Relaxed structures from a DFT study of the reaction O-GaCl2* + Sb(SiMe3)3 → O-GaCl(Sb(SiMe3)2)* + SiMe3Cl (ligand swap with a co-reactant; following O-H* + GaCl3 → O-GaCl2* + HCl; the grafted Ga is bonded to one O and one OH of the surface) on α-cristobalite SiO2(101) with 4.9 single silanols per nm²

They can include metastable forms and reference structures, such as a clean host or a free molecule. Learned potentials proposed many of the starting structures, and made any amorphous part.

A slab (C6ClGaH33O64SbSi34), relaxed in r2SCAN+rVV10 with the first 40 atoms held:
140
Lattice="12.8567 0 0 -2.0524 12.6918 0 0 0 27.5" pbc="T T F"
H 7.08 2.814 6
H 3.353 5.987 6
H -0.375 9.16 6
H 8.755 12.333 6
H 1.73 0.184 6.474
H 10.859 3.357 6.474
H 7.132 6.53 6.474
H 3.405 9.703 6.474
O 5.86 1.102 7.332
O 2.133 4.275 7.332
O 11.262 7.448 7.332
O 7.535 10.621 7.332
Si 6.589 2.542 7.355
Si 2.862 5.715 7.355
Si -0.866 8.888 7.355
Si 8.264 12.061 7.355
Si 2.254 0.294 7.843
O 9.266 0.518 7.774
Si 11.383 3.467 7.843
O 5.539 3.691 7.774
Si 7.656 6.64 7.843
O 1.812 6.864 7.774
Si 3.929 9.813 7.843
O 10.942 10.037 7.774
O 0 2.816 7.898
O 9.129 5.989 7.898
O 5.402 9.162 7.898
O 1.675 12.335 7.898
Si 5.232 0.017 8.345
O 2.383 1.84 8.29
Si 1.505 3.19 8.345
O 11.512 5.013 8.29
Si 10.634 6.363 8.345
O 7.785 8.186 8.29
Si 6.907 9.536 8.345
O 4.058 11.358 8.29
O 7.806 2.577 8.414
O 4.078 5.75 8.414
O 0.351 8.923 8.414
O 9.48 12.096 8.414
Si 9.105 1.717 8.859
O 10.407 2.673 8.866
Si 5.378 4.894 8.856
O 6.682 5.847 8.864
Si 1.65 8.066 8.853
O 2.955 9.019 8.863
Si 10.779 11.238 8.853
O -0.777 12.194 8.863
O 5.228 0.669 9.825
O 1.51 3.833 9.82
O 10.649 6.994 9.829
O 6.968 10.185 9.815
O 10.578 10.657 10.347
O 8.916 1.149 10.366
O 5.186 4.351 10.367
O 1.456 7.495 10.351
O 0.043 2.177 11.249
O 5.485 8.491 11.168
Si 6.271 9.906 11.23
O 1.692 11.704 11.197
Si 4.54 0.419 11.264
Si 0.831 3.594 11.257
O 9.216 5.315 11.257
Si 9.983 6.744 11.271
O 5.229 11.104 11.532
O 3.566 1.645 11.648
O -0.184 4.809 11.584
O 8.951 7.944 11.604
Si 9.371 1.333 11.913
Si 5.644 4.555 11.909
Si 1.921 7.727 11.887
Si 11.055 10.866 11.882
O 3.401 7.13 12.133
O -0.335 10.251 12.126
O 10.849 0.752 12.179
O 7.115 3.95 12.16
O 9.449 2.89 12.325
O 5.764 6.12 12.311
Si 4.946 7.506 12.347
O 2.035 9.291 12.255
O -1.692 12.433 12.252
O 5.73 0.391 12.374
Si 12.405 1.127 12.391
O 1.993 3.632 12.374
Si 8.666 4.299 12.404
O 11.138 6.786 12.403
O 7.4 9.932 12.387
Si 1.208 10.683 12.379
Si -0.391 5.924 12.743
Si 8.732 9.077 12.744
Si 4.989 12.214 12.675
O 8.321 0.49 12.835
Si 3.31 2.784 12.781
O 4.59 3.774 12.85
O 0.878 6.922 12.83
O 9.993 10.082 12.826
O 5.195 8.304 13.759
O 1.49 11.399 13.775
O -0.193 1.8 13.852
O 8.901 5.005 13.856
H 4.944 10.403 14.03
H 6.074 8.188 14.149
O 4.628 11.327 14.052
H 0.722 1.766 14.172
O 2.898 2.152 14.209
H 9.804 4.956 14.197
O -0.723 5.189 14.16
O 8.388 8.36 14.168
H -0.328 4.323 14.314
H 8.735 7.471 14.303
H -0.537 8.926 14.477
H 3.541 1.621 14.713
Ga 2.737 11.258 15.1
H -0.609 7.519 15.545
C -0.811 8.59 15.48
H 10.968 8.747 15.594
H -0.233 11.735 15.705
Cl 5.05 0.618 15.878
Sb 2.65 9.097 16.459
C -0.384 11.345 16.714
Si 0.104 9.537 16.809
H -1.449 11.441 16.952
H 5.185 11.714 17.433
H 0.175 11.972 17.41
H 5.899 10.136 17.794
C 5.245 10.92 18.181
H -0.096 7.768 18.546
C -0.347 8.829 18.486
Si 3.546 10.253 18.602
H 2.39 12.455 18.561
H -1.425 8.927 18.651
H 5.718 11.341 19.074
H 0.162 9.341 19.304
C 2.483 11.638 19.277
H 1.481 11.299 19.545
H 4.341 8.094 19.553
C 3.695 8.905 19.895
H 2.723 8.474 20.143
H 2.951 12.036 20.183
H 4.125 9.312 20.816

A slab (C6ClGaH33O64SbSi34), relaxed in r2SCAN+rVV10 with the first 40 atoms held:
140
Lattice="12.8567 0 0 -2.0524 12.6918 0 0 0 27.5" pbc="T T F"
H 7.08 2.814 6
H 3.353 5.987 6
H -0.375 9.16 6
H 8.755 12.333 6
H 1.73 0.184 6.474
H 10.859 3.357 6.474
H 7.132 6.53 6.474
H 3.405 9.703 6.474
O 5.86 1.102 7.332
O 2.133 4.275 7.332
O 11.262 7.448 7.332
O 7.535 10.621 7.332
Si 6.589 2.542 7.355
Si 2.862 5.715 7.355
Si -0.866 8.888 7.355
Si 8.264 12.061 7.355
Si 2.254 0.294 7.843
O 9.266 0.518 7.774
Si 11.383 3.467 7.843
O 5.539 3.691 7.774
Si 7.656 6.64 7.843
O 1.812 6.864 7.774
Si 3.929 9.813 7.843
O 10.942 10.037 7.774
O 0 2.816 7.898
O 9.129 5.989 7.898
O 5.402 9.162 7.898
O 1.675 12.335 7.898
Si 5.232 0.017 8.345
O 2.383 1.84 8.29
Si 1.505 3.19 8.345
O 11.512 5.013 8.29
Si 10.634 6.363 8.345
O 7.785 8.186 8.29
Si 6.907 9.536 8.345
O 4.058 11.358 8.29
O 7.806 2.577 8.414
O 4.078 5.75 8.414
O 0.351 8.923 8.414
O 9.48 12.096 8.414
Si 1.646 8.065 8.848
Si 9.105 1.718 8.859
O 10.407 2.673 8.866
Si 5.377 4.894 8.857
O 6.682 5.845 8.865
O 2.955 9.013 8.866
Si 10.781 11.239 8.85
O -0.775 12.196 8.863
O 5.242 0.664 9.827
O 1.529 3.836 9.818
O 10.645 6.992 9.831
O 6.981 10.161 9.828
O 1.406 7.488 10.337
O 10.588 10.662 10.344
O 8.919 1.151 10.367
O 5.174 4.354 10.368
O 0.072 2.151 11.216
O 5.54 8.45 11.2
O 1.765 11.647 11.194
Si 4.576 0.382 11.27
Si 0.857 3.568 11.252
O 9.244 5.297 11.267
Si 10.001 6.732 11.284
Si 6.324 9.867 11.262
O -0.168 4.767 11.595
O 8.971 7.923 11.644
O 5.275 11.062 11.568
O 3.576 1.58 11.672
Si 9.393 1.326 11.91
Si 5.646 4.533 11.909
Si 1.918 7.675 11.858
Si 11.092 10.867 11.87
O 3.394 7.035 12.006
O 7.123 3.928 12.118
O -0.297 10.242 12.084
O 10.875 0.743 12.152
O 9.463 2.88 12.338
Si 4.913 7.468 12.326
O 2.059 9.228 12.268
O -1.649 12.433 12.251
O 5.77 0.367 12.376
Si 12.43 1.117 12.37
O 2.017 3.588 12.371
Si 8.666 4.283 12.4
O 5.746 6.085 12.359
O 11.174 6.763 12.398
O 7.445 9.884 12.422
Si 1.248 10.634 12.367
Si -0.374 5.884 12.749
Si 5.03 12.194 12.685
O 8.358 0.475 12.84
Si 3.329 2.737 12.786
O 4.613 3.719 12.848
O 0.904 6.876 12.837
Si 8.802 9.063 12.791
O 10.037 10.102 12.821
O 5.061 8.322 13.71
O -0.182 1.815 13.823
O 1.527 11.347 13.769
O 8.832 4.987 13.86
H 5.032 10.423 14.062
O 4.671 11.332 14.08
H 0.728 1.772 14.155
O 2.918 2.123 14.225
H 9.732 5.033 14.209
O -0.692 5.159 14.173
H -0.386 4.25 14.279
H 8.38 7.487 14.304
O 8.699 8.394 14.261
H 4.494 8.088 14.468
H -0.284 8.648 14.49
H 3.54 1.564 14.72
H -0.545 10.268 15.135
Ga 2.764 11.173 15.086
C -0.615 9.204 15.37
H 11.186 8.962 15.533
Cl 4.956 0.477 16.004
Sb 2.903 8.926 16.315
H 0.315 6.313 16.48
Si 0.373 8.756 16.887
H 5.473 11.541 17.033
H 6.274 9.964 17.057
C 0.098 6.962 17.331
H -0.951 6.811 17.603
C 5.702 10.675 17.657
H 0.164 10.901 18.145
H 0.714 6.644 18.174
C -0.1 9.858 18.323
Si 4.147 9.908 18.36
H -1.184 9.803 18.469
H 6.346 11.017 18.474
H 2.848 12.003 18.682
H 5.164 7.712 18.938
H 0.378 9.539 19.25
C 3.184 11.188 19.323
C 4.583 8.466 19.472
H 2.313 10.758 19.819
H 3.691 7.98 19.871
H 3.834 11.613 20.095
H 5.18 8.814 20.32

A slab (C6ClGaH33O64SbSi34), relaxed in r2SCAN+rVV10 with the first 40 atoms held:
140
Lattice="12.8567 0 0 -2.0524 12.6918 0 0 0 27.5" pbc="T T F"
H 7.08 2.814 6
H 3.353 5.987 6
H -0.375 9.16 6
H 8.755 12.333 6
H 1.73 0.184 6.474
H 10.859 3.357 6.474
H 7.132 6.53 6.474
H 3.405 9.703 6.474
O 5.86 1.102 7.332
O 2.133 4.275 7.332
O 11.262 7.448 7.332
O 7.535 10.621 7.332
Si 6.589 2.542 7.355
Si 2.862 5.715 7.355
Si -0.866 8.888 7.355
Si 8.264 12.061 7.355
Si 2.254 0.294 7.843
O 9.266 0.518 7.774
Si 11.383 3.467 7.843
O 5.539 3.691 7.774
Si 7.656 6.64 7.843
O 1.812 6.864 7.774
Si 3.929 9.813 7.843
O 10.942 10.037 7.774
O 0 2.816 7.898
O 9.129 5.989 7.898
O 5.402 9.162 7.898
O 1.675 12.335 7.898
Si 5.232 0.017 8.345
O 2.383 1.84 8.29
Si 1.505 3.19 8.345
O 11.512 5.013 8.29
Si 10.634 6.363 8.345
O 7.785 8.186 8.29
Si 6.907 9.536 8.345
O 4.058 11.358 8.29
O 7.806 2.577 8.414
O 4.078 5.75 8.414
O 0.351 8.923 8.414
O 9.48 12.096 8.414
Si 1.646 8.065 8.848
Si 9.106 1.718 8.857
O 10.408 2.674 8.866
Si 5.376 4.894 8.858
O 6.682 5.845 8.864
O 2.955 9.013 8.865
Si 10.782 11.238 8.852
O -0.776 12.196 8.862
O 5.238 0.662 9.828
O 1.53 3.839 9.815
O 10.641 6.994 9.831
O 6.98 10.156 9.829
O 1.404 7.488 10.335
O 10.6 10.662 10.348
O 8.92 1.15 10.365
O 5.175 4.358 10.37
O 0.069 2.158 11.212
Si 0.853 3.576 11.248
O 5.532 8.461 11.223
O 1.76 11.651 11.205
Si 4.571 0.386 11.272
O 9.229 5.313 11.271
Si 9.997 6.742 11.286
Si 6.322 9.874 11.265
O -0.174 4.774 11.582
O 8.975 7.941 11.645
O 5.279 11.077 11.561
O 3.574 1.587 11.671
Si 9.398 1.336 11.905
Si 5.644 4.537 11.913
Si 1.914 7.672 11.858
Si 11.096 10.875 11.876
O 3.389 7.032 12.006
O 10.877 0.749 12.15
O 7.12 3.929 12.122
O -0.297 10.247 12.116
O -1.645 12.443 12.245
O 9.468 2.891 12.322
Si 4.904 7.468 12.338
O 2.058 9.226 12.266
O 5.769 0.372 12.375
Si 12.431 1.125 12.367
O 2.012 3.595 12.368
Si 8.663 4.29 12.401
O 5.744 6.09 12.364
O 11.17 6.766 12.398
O 7.443 9.896 12.426
Si 1.254 10.635 12.381
Si -0.379 5.883 12.746
Si 5.036 12.209 12.678
O 8.359 0.491 12.838
Si 3.322 2.744 12.785
O 4.608 3.725 12.85
O 0.903 6.868 12.832
Si 8.803 9.077 12.795
O 10.036 10.117 12.829
O 5.034 8.313 13.732
O -0.181 1.821 13.821
O 1.542 11.339 13.784
O 8.83 4.98 13.866
H 5.048 10.436 14.066
O 4.687 11.343 14.075
H 0.728 1.777 14.156
O 2.908 2.128 14.221
H 9.731 5.04 14.209
O -0.701 5.138 14.158
H -0.392 4.229 14.255
H 8.344 7.519 14.322
O 8.698 8.412 14.266
H 4.475 8.066 14.487
H -0.4 8.849 14.497
H 3.542 1.589 14.724
Ga 2.813 11.224 15.082
H -0.402 7.37 15.467
C -0.64 8.435 15.479
H 11.136 8.542 15.619
Cl 5.03 0.557 15.936
H -0.126 11.577 15.9
Sb 2.823 9.027 16.398
Si 0.273 9.317 16.843
C -0.237 11.117 16.885
H -1.296 11.177 17.159
H 5.339 11.684 17.355
H 6.128 10.111 17.532
H 0.333 11.706 17.605
C 5.483 10.838 18.03
H 0.245 7.447 18.481
C -0.067 8.493 18.491
Si 3.844 10.086 18.528
H 2.586 12.227 18.638
H -1.14 8.52 18.702
H 6.011 11.205 18.915
H 4.775 7.915 19.317
H 0.448 8.991 19.315
C 2.76 11.391 19.317
H 1.793 10.991 19.627
C 4.114 8.678 19.735
H 3.173 8.194 20.002
H 3.26 11.78 20.21
H 4.571 9.052 20.655

A slab (C6ClGaH33O64SbSi34), relaxed in r2SCAN+rVV10 with the first 40 atoms held:
140
Lattice="12.8567 0 0 -2.0524 12.6918 0 0 0 27.5" pbc="T T F"
H 7.08 2.814 6
H 3.353 5.987 6
H -0.375 9.16 6
H 8.755 12.333 6
H 1.73 0.184 6.474
H 10.859 3.357 6.474
H 7.132 6.53 6.474
H 3.405 9.703 6.474
O 5.86 1.102 7.332
O 2.133 4.275 7.332
O 11.262 7.448 7.332
O 7.535 10.621 7.332
Si 6.589 2.542 7.355
Si 2.862 5.715 7.355
Si -0.866 8.888 7.355
Si 8.264 12.061 7.355
Si 2.254 0.294 7.843
O 9.266 0.518 7.774
Si 11.383 3.467 7.843
O 5.539 3.691 7.774
Si 7.656 6.64 7.843
O 1.812 6.864 7.774
Si 3.929 9.813 7.843
O 10.942 10.037 7.774
O 0 2.816 7.898
O 9.129 5.989 7.898
O 5.402 9.162 7.898
O 1.675 12.335 7.898
Si 5.232 0.017 8.345
O 2.383 1.84 8.29
Si 1.505 3.19 8.345
O 11.512 5.013 8.29
Si 10.634 6.363 8.345
O 7.785 8.186 8.29
Si 6.907 9.536 8.345
O 4.058 11.358 8.29
O 7.806 2.577 8.414
O 4.078 5.75 8.414
O 0.351 8.923 8.414
O 9.48 12.096 8.414
Si 10.778 11.239 8.846
Si 9.108 1.718 8.853
O 10.408 2.677 8.864
Si 5.378 4.894 8.853
O 6.681 5.848 8.864
Si 1.649 8.066 8.854
O 2.954 9.018 8.864
O -0.773 12.191 8.866
O 5.234 0.618 9.848
O 1.538 3.834 9.821
O 10.643 7.006 9.825
O 6.948 10.174 9.82
O 8.943 1.133 10.35
O 10.559 10.665 10.338
O 5.187 4.335 10.356
O 1.439 7.51 10.357
O 0.135 2.119 11.226
O 5.47 8.53 11.249
Si 4.623 0.388 11.325
Si 0.88 3.557 11.26
O 9.227 5.331 11.261
Si 9.999 6.752 11.28
Si 6.286 9.929 11.262
O 1.793 11.661 11.362
O -0.166 4.735 11.607
O 8.975 7.946 11.643
O 5.282 11.148 11.585
O 3.617 1.604 11.676
Si 9.441 1.349 11.877
Si 5.69 4.54 11.883
Si 1.942 7.667 11.888
Si 11.09 10.837 11.854
O -0.305 10.182 12.017
O 10.914 0.735 12.124
O 7.153 3.901 12.095
O 3.421 7.048 12.055
O 9.548 2.914 12.244
O 5.806 6.102 12.283
O -1.622 12.394 12.271
O 5.814 0.421 12.424
Si 12.464 1.089 12.366
O 2.038 3.587 12.386
Si 8.694 4.279 12.379
O 11.185 6.758 12.378
Si 4.951 7.467 12.363
O 2.054 9.213 12.351
O 7.446 9.935 12.383
Si 1.205 10.591 12.433
Si -0.373 5.87 12.747
O 8.402 0.569 12.838
Si 3.376 2.77 12.776
O 4.645 3.765 12.844
O 0.917 6.841 12.832
Si 8.771 9.093 12.772
O 10.056 10.07 12.829
Si 5.091 12.249 12.752
O -0.164 1.775 13.832
O 5.2 8.086 13.848
O 8.842 4.91 13.864
O 1.286 11.228 13.902
H 5.009 9.021 13.999
O 4.927 11.394 14.127
H 0.75 1.788 14.151
O 3.022 2.149 14.236
H 9.737 5.071 14.186
O -0.712 5.151 14.169
H -0.435 4.233 14.266
O 8.59 8.466 14.258
H 7.768 7.986 14.406
H -0.612 8.959 14.389
H 3.728 1.691 14.715
H 10.911 7.884 14.798
H 4.543 11.867 14.878
H 10.709 11.651 15.131
C -1.103 8.44 15.213
H 9.242 10.709 15.399
H -0.397 7.722 15.636
Ga 1.424 11.397 15.657
C 10.157 11.07 15.873
Cl 4.962 0.334 16.003
Si 11.133 9.614 16.519
H 0.511 0.878 16.601
H 2.149 1.552 16.656
H 9.872 11.739 16.687
C 1.29 1.258 17.262
H 9.217 8.314 17.311
H 0.906 2.167 17.738
Sb 0.449 10.374 17.747
C 10.122 8.693 17.795
H 10.668 7.841 18.204
Si 1.766 0.036 18.596
H 9.817 9.334 18.625
H 4.067 0.878 18.977
H 10.246 11.998 19.14
C 3.183 0.728 19.599
C -1.76 12.387 19.703
H 2.901 1.697 20.022
H -0.026 0.624 20.185
H 3.456 0.065 20.421
H -1.519 11.668 20.489
